{"formula": "zinc-blende cadmium monosulfide", "sg": "F-43m, no. 216", "case": "Sr on the Cd site", "xc": "DD-RSH-CAM", "distance from the Sr atom to its nearest neighbour, S (charge +2) [Å]": 2.76, "displacement of the Sr atom from the lattice site (charge +2) [Å]": 1.48, "distance from the Sr atom to its nearest neighbour, S (charge 0) [Å]": 2.75, "displacement of the Sr atom from the lattice site (charge 0) [Å]": 0.07}